Simulation summary

## bare monoclinic HfO2(-111), C atom (in C3H5O2; bonded to 3 H and C) of reacted EtCOOH (split into C3H5O2 (on Hf) and H (on O)), coverage 0.76 per nm²
HSE06 ΔSCF on r2SCAN+rVV10 geometries results
remark: not checked against measurements; other products may be lower
carbon 1s core-level binding-energy shift relative to C bonded to 3 H and C in propanoic acid vapour: -0.75 eV